Simulation summary

OsRb2F6 in P-3m1, #164, neutral fluorine self-interstitial (F_i), cell size N_atoms = 27; LDA; DOS within ~0.4 eV of E_F: 0.429 states/eV per atom; spin polarization near the Fermi level: -79.75 %; total spin moment m_s of the cell: 5 Bohr magnetons; maximum local spin moment: 1.476 Bohr magnetons
GdB4 in P4/mbm, #127; HSE06; DOS within ~0.4 eV of E_F: 0.097 states/eV per atom; spin polarization near the Fermi level: -9.09 %; maximum local spin moment: 7.019 Bohr magnetons; vs measured: ordered moment = 7.14 μB (single crystal, for Gd, low temperature, 11B-enriched, spherical neutron polarimetry)
IrLaCa in Pnma, #62; r²SCAN; DOS within ~0.4 eV of E_F: 0.580 states/eV per atom
In2Ti5Ta in I4/mmm, #139; r²SCAN; DOS within ~0.4 eV of E_F: 1.181 states/eV per atom; enthalpy of mixing ΔH_mix from the P4/mmm end members Ti3In and Ta3In: -46.30 meV per atom
ordered NiSi0.875Ge0.125 in R3, #146; PBEsol; DOS within ~0.4 eV of E_F: 0.368 states/eV per atom; enthalpy of mixing ΔH_mix from the P213 end members NiSi and NiGe: 7.415 meV per atom
Sc3AlO in Pm-3m, Zn substituting for Al, 1 in 8; BEEF-vdW; DOS within ~0.4 eV of E_F: 0.653 states/eV per atom
RhMoP in Pnma, #62, neutral antisite phosphorus on the rhodium sublattice (P_Rh), cell size N_atoms = 24; r²SCAN; DOS within ~0.4 eV of E_F: 0.541 states/eV per atom
InCu6O8 in Fm-3m, #225, carbon replacing oxygen (C_O), x_C = 3.12%; HSE06 (remark: doubtful: the k-mesh, or the interpolation on it, may be too coarse); DOS within ~0.4 eV of E_F: 0.293 states/eV per atom